{"compound": "V2N", "space_group": "P-31m", "system": "solute W atoms, element-rich limits at μ_i = μ_i(pure element) or where a vacancy formation energy reaches zero, other compounds neglected", "method": "r2SCAN meta-GGA", "remark": "this method missed its lab check; this route is in doubt", "equilibrium activation energy of diffusion by V vacancies, from its most stable site (V-rich) [eV]": 5.92, "equilibrium activation energy of diffusion by V vacancies, from its most stable site (N-rich) [eV]": 4.28}